Computed values

compound; case; theory; remark; result
clean TiN(100); "reaction Mo(CO)6 → Mo(CO)5* + CO* at a full inhibitor layer of ethanol (bound by EtOH → C2H5O* + ½ H2; 6.7 per nm²), less one molecule per cell,, 10 Pa gas pressure, 1.78 nm² cell"; transition-state theory on r2SCAN+rVV10; "not checked against measurements; a product has no bond to the surface, and might desorb; with estimated vibrations"; log10 kr (reverse reaction, kr in s⁻¹) at 250 °C 12.7
amorphous HfO2 surface with an OH density of 6.7 nm⁻²; "diethylzinc adsorbed on a full inhibitor layer of (dimethylamino)trimethylsilane (bound by SiMe3(NMe2) + H* → SiC3H9* + C2H7N; 2.5 per nm²), less one molecule per cell,, cell footprint 1.19 nm²"; optB88-vdW//r2SCAN+rVV10; "not checked against measurements; one patch of a glass that a learned potential made"; molecular ΔE_ads (negative for binding) -0.98 eV
amorphous SiO2 surface with an OH density of 4.1 nm⁻²; "reaction O-H* + Mo(MeCp)(CO)2(NO) → O-Mo(CO)2(NO)* + MeCpH (Mo(MeCp)(CO)2(NO) = dicarbonyl(methylcyclopentadienyl)(nitrosyl)molybdenum) at a full inhibitor layer of bis(dimethylamino)dimethylsilane (bound by SiMe2(NMe2)2 + H* → SiC4H12N* + C2H7N; 2.1 per nm²), less one molecule per cell,, 10 Pa gas pressure, 1.45 nm² cell"; transition-state theory on rev-vdW-DF2//r2SCAN+rVV10; "not checked against measurements; a higher saddle may lie on the way; an unconfirmed saddle; one patch of a glass that a learned potential made; the reference layer relaxed to a lower form; the slab has a lower form; with estimated vibrations"; "Arrhenius activation energy of the reaction from the adsorbed state at 250 °C 1.79 eV; common logarithm of the forward reaction rate coefficient (per second, from the adsorbed state) at 250 °C -5.3; log10 kr (reverse reaction, kr in s⁻¹) at 250 °C 3.4; log10 of the reaction probability at 250 °C -18.0"